First-principles data

r²SCAN+rVV10 gives NpHCl₅ (space group C2/c) an electron effective mass of 11.00 m_e. r²SCAN+rVV10 predicts that BaAg₄Te₃ (space group P4/mmm) has an electron effective mass of 0.24 m_e. r²SCAN+rVV10 gives K₂CaSnS₄ (space group I-42m) an electron effective mass of 0.52 m_e. r²SCAN+rVV10 predicts that C₁₉H₁₂BrN₃O₂ (space group P-1) has an electron effective mass of 43.00 m_e. r²SCAN+U predicts that CeYCl₅ (space group P2₁/m) has an electron effective mass of 16.00 m_e. r²SCAN+rVV10 predicts that C₂₀H₁₆MnN₆O₁₀ (space group P-1) has an electron effective mass of 8.40 m_e. r²SCAN+U gives Ca2CrHfO6 (space group P21/c) an electron effective mass of 10.00 m_e. DFT-r2SCAN gives Y₂MgZrO₆ (space group P2₁/c) an electron effective mass of 1.50 m_e. r²SCAN+rVV10 gives VP2O4Cl7 (space group P-1) an electron effective mass of 12.00 m_e. r²SCAN+U predicts that Sr2BiFeO6 (space group Fm-3m) has an electron effective mass of 0.30 m_e. DFT-r2SCAN gives Ca3FeN3 (space group Cmcm) an electron effective mass of 4.00 m_e. DFT-r2SCAN gives BaMg₂S₃ (space group Immm) an electron effective mass of 0.47 m_e. DFT-r2SCAN gives Y3Mg2VS8 (space group R-3m) an electron effective mass of 3.20 m_e. DFT-r2SCAN gives Ba₆La₂Ga₄O₁₅ (space group Cc) an electron effective mass of 0.48 m_e. DFT-r2SCAN gives SrAg2F11 (space group I4/mcm) an electron effective mass of 1.80 m_e. r²SCAN+rVV10 gives ordered K₁.₅Li₁.₅As (space group R-3m) an electron effective mass of 0.22 m_e.